LAK + Landauer transport predicts that fcc Cu asymmetric Σ75 grain boundary (3 -4 0)/(2 -11 10) (52.2°) with interstitial F (site no. 33 of 62 in order of increasing energy from a machine-learning potential, 1.04 solutes per nm²) (remark: the same calculation in r2SCAN missed its lab check on pure metals' clean boundaries; the solute changed the boundary's structure) has a specific resistance added to the clean boundary's of 0.090 fΩ m², a specific resistance of 0.292 fΩ m², a mean electron reflection probability of 25.4 % and a Landauer conductance per area of 0.8703 ×10¹⁵ S/m². r2SCAN + Landauer transport predicts that NiAl (CsCl structure) Σ3 (112)[1-10] STGB containing Ta substituted for Al (solute coverage of 4.98 nm⁻²) (remark: this method missed its lab check on pure metals' clean boundaries; may not be converged) has a specific resistance added to the clean boundary's of 0.795 fΩ m², a specific resistance of 1.09 fΩ m², a mean electron reflection probability of 53.2 % and a Landauer conductance per area of 0.4897 ×10¹⁵ S/m².